Formula & Space group & System & Method & Remark & Surface energy [J m⁻²] & experiment \\
\hline
α-PbO2-type GeO2 & Pbcn & (001) surface, 9.7 Å film & GGA-PBEsol & doubtful: it includes the strain energy of another functional's geometry & 1.40 & - \\
CoFe & Imma & (001) surface, 8.1 Å film & MEAM (force field) & - & 2.46 & - \\
(010)-oriented Al$_{2}$Ba$_{3}$Si$_{2}$ surface & Immm & 12.8 Å film & r²SCAN & doubtful: it includes the strain energy of another functional's geometry & 0.82 & - \\
(010)-oriented Al$_{5}$ScN$_{6}$ surface & C2/m & 8.8 Å film & GGA-PBEsol & - & 3.53 & - \\
(110)-oriented AlGaN$_{2}$ surface & P4/mmm & 6.2 Å film & PET-MAD-S 1.6 (machine-learned potential) & - & 1.29 & - \\
(100)-oriented Bi$_{2}$MnCa surface & P4/nmm & 6.8 Å film & GGA-PBE & not the ground state & 0.56 & - \\
(0001)-oriented A-type Y$_{2}$O$_{3}$ surface & P$\bar{3}$m1 & 5.9 Å film & revPBE & doubtful: it includes the strain energy of another functional's geometry & 0.53 & Y2O3 (cubic, Ia-3): mean surface energy = 1.66 J/m² (surface enthalpy) \\
(111)-oriented L12-ordered PdFe$_{3}$ surface & - & 8.5 Å film & MEAM (force field) & - & 1.98 & - \\
(111)-oriented L12-ordered CuAu$_{3}$ surface & - & 9.2 Å film & SCAN & doubtful: it includes the strain energy of another functional's geometry & 0.96 & - \\
(010)-oriented TiSi surface & Cmmm & 22.7 Å film & PW91 & doubtful: it includes the strain energy of another functional's geometry & 1.08 & - \\
(100)-oriented Ni$_{2}$CoSi$_{6}$ surface & Immm & 7.6 Å film & LDA & doubtful: it includes the strain energy of another functional's geometry & 1.82 & - \\
(010)-oriented NiFeB$_{2}$ surface & Pmc2$_{1}$ & 7.8 Å film & PET-OMat-S (machine-learned potential) & - & 2.32 & - \\
GeSi3C3Sn & R3m & (11-20) surface, 5.0 Å film & r²SCAN & doubtful: it includes the strain energy of another functional's geometry & 1.31 & - \\
(100)-oriented MoWN surface & I$\bar{4}$m2 & 4.2 Å film & rSCAN & doubtful: it includes the strain energy of another functional's geometry & 2.01 & - \\
(110)-oriented zinc-blende BiGa surface & F$\bar{4}$3m & 4.6 Å film & WC & - & 0.37 & - \\
(010)-oriented TiZrHfN$_{3}$ surface & Imm2 & 4.4 Å film & PET-MAD-S 1.6 (machine-learned potential) & - & 1.50 & - \\
(11$\bar{2}$0)-oriented CoMn surface & P$\bar{6}$m2 & 7.3 Å film & r²SCAN & doubtful: it includes the strain energy of another functional's geometry & 1.36 & - \\
(010)-oriented AlGa$_{3}$As$_{2}$P$_{2}$ surface & Cm & 9.8 Å film & r²SCAN & - & 0.84 & - \\
(110)-oriented beta-V$_{2}$Zn$_{2}$O$_{7}$ surface & - & 15.1 Å film & GGA-PBEsol & - & 0.45 & - \\
(010)-oriented NbAlO$_{4}$ surface & Pbcn & 16.9 Å film & GGA-PBE & doubtful: it includes the strain energy of another functional's geometry & 1.01 & - \\
(110)-oriented AlZnIr$_{4}$B$_{4}$ surface & C2/m & 11.3 Å film & r²SCAN & doubtful: it includes the strain energy of another functional's geometry & 2.51 & - \\
(110)-oriented cubic TlI surface & - & 14.9 Å film & LDA & doubtful: it includes the strain energy of another functional's geometry & 0.19 & - \\
lautite (CuAsS) & - & (100) face, 22.5 Å film & LDA & doubtful: it includes the strain energy of another functional's geometry & 0.67 & - \\
Si3C & R3m & (11-20) surface, 4.9 Å film & WC & - & 1.23 & - \\